Computed values

[r²SCAN] Zn2GaNO2 (space group Cmc21), germanium substituting for gallium (Ge(Ga)), site fraction 1/6: energy of substitution = 1.53 eV
[SCAN] CaCrO4 (space group Imma): theoretical E_gap = 3.00 eV
[DFT-LDA] Zr6C5 (space group C2/m), neutral B interstitial, 33-atom cell, C-rich (remark: doubtful: it includes the strain energy of another functional's geometry): ΔE_f = -0.28 eV
[GGA-PBEsol] VRuGa (space group I4mm): lowest zone-center optical phonon frequency (negative if imaginary) = 189.2 1/cm
[r²SCAN] Ti2MoC2Si (space group P63mc): density of states within about 0.4 eV of the Fermi energy = 0.336 states/eV per atom
[HSE] Cr3Si-type Nb3Pt, lead substituting for niobium (Pb(Nb)), site fraction 1/24: energy of substitution = 1.07 eV
[HSE] CaGa2As2O7 (space group R32), sulfur substituting for oxygen (S(O)) (2-fold site), site fraction 1/21: energy of substitution = 2.46 eV
[vdW-DF2] SrLa7(010) surface (space group Immm), thickness t = 11.4 Å: theoretical E_gap = 0.00 eV